DFT results

Y2TeSe (R3m) | BEEF-vdW | theoretical E<sub>gap</sub> 0.00 eV
Ca<sub>2</sub>Cd<sub>3</sub>Se<sub>4</sub>Te (Cm), +1.5% [100] uniaxial strain | CAM-B3LYP | theoretical E<sub>gap</sub> 3.68 eV
K<sub>2</sub>AgSb (Cmcm) | WC | theoretical E<sub>gap</sub> 1.16 eV
TaMo<sub>5</sub> (Cmmm), at 15 GPa | HSE06 | theoretical E<sub>gap</sub> 0.00 eV
SrCa<sub>3</sub>Rh<sub>6</sub>Mg<sub>2</sub> (R3m) | PBEsol | theoretical E<sub>gap</sub> 0.00 eV
CdTe (P42/mnm) | HSE06 | theoretical E<sub>gap</sub> 1.63 eV [measured: CdTe (phase not stated): band gap 1.44 eV (298 K, one of two phases listed, phase not identified)]
HfZrSnS<sub>6</sub> (Cm) | mBEEF | theoretical E<sub>gap</sub> 1.13 eV
ZrHf2S3Se3 (P3m1), on the lattice of ZrPt2S3Se3 | HSE06+D3(BJ) | theoretical E<sub>gap</sub> 0.21 eV
Sc<sub>3</sub>CuO<sub>6</sub> (P-1), +1.5% biaxial strain parallel to (010) | DD-r2SCANH | theoretical E<sub>gap</sub> 2.23 eV
Pb<sub>2</sub>HgSnSe<sub>4</sub> (P2/m) | HSE06 | theoretical E<sub>gap</sub> 0.00 eV
ScNb3Zr2 (P-62m), on the lattice of ScHf3Zr2 | r2SCAN | theoretical E<sub>gap</sub> 0.00 eV
LaAgAlIn (F-43m) | HSE06 | theoretical E<sub>gap</sub> 0.00 eV
gamma-CuI (F-43m), at 0.5 GPa | GW (G₀W₀@PBE) | theoretical E<sub>gap</sub> 2.18 eV [measured: CuI (zincblende, F-43m) at ambient pressure: band gap 3.1 eV]
TiNi<sub>4</sub>Ga (Cmmm) | HSEsol | theoretical E<sub>gap</sub> 0.00 eV
Ga<sub>3</sub>PAs<sub>2</sub> (Imm2), using the Al<sub>3</sub>PAs<sub>2</sub> cell parameters | PBEsol | theoretical E<sub>gap</sub> 0.74 eV
RuZn<sub>6</sub> (Fm-3m) | PBEsol | theoretical E<sub>gap</sub> 0.00 eV